First-principles data

The N_Si–V_Si center in diamond cubic silicon (trigonal C_3v center, charge q = +1) was studied in HSE06 at r2SCAN's lattice, where its mean N–Si distance over 3 neighbors of the defect N atom in a 64-site cell with one k-point equals 1.834 Å.

Within RPBE at r2SCAN's lattice, N on C's site next to a vacancy of C in 4H-SiC (P63mc) (4H polytype, charge -1, Cs symmetry) is found to have an average N–Si bond length over 3 bonds to the defect N of 1.807 Å.